| Crystal | Space group | expt. | Functional | Calculated VBM–CBM gap [eV] |
|---|---|---|---|---|
| ilmenite-type MgSnO3 | R-3 | MgSnO3 (phase not stated): optical gap = 3.38 eV (film, direct allowed, spray-deposited from 1:1 Mg:Sn solution, annealed at 500 C, Tauc plot) | PBE | 2.74 |